First-principles data

We ran HSE06 on r2SCAN geometries on a Zn atom (bonded to 5 O; 2.98 Å from the defect) at an O vacancy holding two H (charge +2; as one H on metal and a hydroxyl; the missing O was bonded to 3 In and 1 Ga; nearest metals In at 2.1 Å, In at 2.2 Å, Ga at 2.3 Å, In at 2.4 Å and Ga at 3.4 Å) in InGaZnO4 in the amorphous state (remark: such values missed their lab check; a learned potential made the glass) and found that its quadrupole coupling C_Q of ⁶⁷Zn is -12.2 MHz.